Simulation summary

Al3Sc [Pm-3m, #221], coherent twin interface on the (111) plane, 3% tensile strain normal to the plane, including the work done against the constant normal stress by LDA on r2SCAN geometries (remark: not checked against measurements) => fault energy 108 mJ/m²